DFT results

Formula & Symmetry & Case & Functional & Offset of the lowest optically bright exciton above S1 [meV] & Energy spacing from the lowest singlet exciton (S1) to the first nondark one [meV] \\
\hline
Ca2S5SnSr2 & C2/m & gap: G0W0 & the Bethe-Salpeter equation (on r2SCAN's bands) & 0.000 & 0.000 \\